[WC] γ-CuTi [P4/nmm], +2.4% (100) biaxial strain, out-of-plane dimension fixed: N(E) within ~0.2 eV of EF = 0.654 states/eV per atom, mean carrier speed at the Fermi energy = 3.693 10⁵ m/s
[WC] RuIr4 [R-3m]: N(E) within ~0.2 eV of EF = 0.909 states/eV per atom
[AM05] Cu5In intermetallic [P-62m]: N(E) within ~0.2 eV of EF = 0.298 states/eV per atom
[WC] zirconium nickel germanide ZrNiGe [P4/nmm]: N(E) within ~0.2 eV of EF = 0.530 states/eV per atom
[r2SCAN+SOC] In2PSb [R3m], under 1.5 GPa: N(E) within ~0.2 eV of EF = 0.021 states/eV per atom
[TM] AgCu5 intermetallic [R32], lattice fixed to that of RhCu5: N(E) within ~0.2 eV of EF = 0.322 states/eV per atom
[DFT-PBEsol] Ba3SrN4Br2 [P1], on the lattice of Ba3SrN4I2: N(E) within ~0.2 eV of EF = 0.490 states/eV per atom
[hybrid DFT (HSE06)] MnPt2 intermetallic [Immm] (remark: not the ground state): N(E) within ~0.2 eV of EF = 0.475 states/eV per atom, spin polarization near the Fermi level = -15.93 %, largest on-site spin moment = 4.378 μB
[WC] Zr2Ti2PbSn [I4mm]: N(E) within ~0.2 eV of EF = 1.150 states/eV per atom
[DFT (LDA)] LuTi2Ga4 intermetallic [I4/mmm]: N(E) within ~0.2 eV of EF = 0.810 states/eV per atom
[vdW-DF-cx] HfTi3Pd2 [P4mm]: N(E) within ~0.2 eV of EF = 0.694 states/eV per atom
[optB86b-vdW] Ag5Sn intermetallic [P-62m], +2% (0001) biaxial strain, out-of-plane dimension fixed: N(E) within ~0.2 eV of EF = 0.335 states/eV per atom
[AM05] titanium vanadium silicide TiVSi2 [Immm]: N(E) within ~0.2 eV of EF = 0.622 states/eV per atom, mean carrier speed at the Fermi energy = 4.154 10⁵ m/s
[DFT (r2SCAN)] GaSnSb [P-3m1], +3% uniaxial strain along [1-100], other dimensions held: N(E) within ~0.2 eV of EF = 0.025 states/eV per atom, E(ε) − E(0) = 7.204 meV atom⁻¹, tension-positive uniaxial stress = 2.376 GPa
[r2SCAN+SOC] Ge3Si2Sn3 [P3m1]: N(E) within ~0.2 eV of EF = 0.029 states/eV per atom
[hybrid DFT (HSE06)] lanthanum zirconium silicide LaZrSi3 [P63/mmc], lattice fixed to that of LaTaSi3: N(E) within ~0.2 eV of EF = 0.192 states/eV per atom
[DFT (r2SCAN)] tungsten hafnium oxide WHfO4 [Imm2], lattice fixed to that of WTiO4: N(E) within ~0.2 eV of EF = 0.247 states/eV per atom
[DFT (r2SCAN)] NiAs-type TiAs [P63/mmc], +4.5% shear strain between [11-20] and [1-100]: N(E) within ~0.2 eV of EF = 0.750 states/eV per atom, mean carrier speed at the Fermi energy = 3.135 10⁵ m/s, polarization-averaged intraband plasma energy = 3.448 eV, directionally averaged resistivity–mean free path product = 13.80 10⁻¹⁶ Ω m², E(ε) − E(0) = 6.455 meV atom⁻¹, shear stress τ = 2.638 GPa
[hybrid DFT (HSE06)] molybdenum tantalum carbide MoTaC2 [P63/mmc]: N(E) within ~0.2 eV of EF = 0.339 states/eV per atom
[WC] Rh2Cu3 intermetallic [I4/mmm]: N(E) within ~0.2 eV of EF = 1.222 states/eV per atom, spin polarization near the Fermi level = -18.53 %, largest on-site spin moment = 0.406 μB
[BEEF-vdW] tantalum oxide Ta6O [C2/m], under 5 GPa: N(E) within ~0.2 eV of EF = 0.526 states/eV per atom
[rVV10] Al2Ga2O3Te3 [Cm] (remark: doubtful): N(E) within ~0.2 eV of EF = 0.276 states/eV per atom
[r2SCAN+D3(BJ)] As3In4N [Pmm2]: N(E) within ~0.2 eV of EF = 0.030 states/eV per atom
[PBEsol+D3(BJ)] barium zinc silicide Ba2ZnSi [Amm2]: N(E) within ~0.2 eV of EF = 0.748 states/eV per atom, mean carrier speed at the Fermi energy = 1.740 10⁵ m/s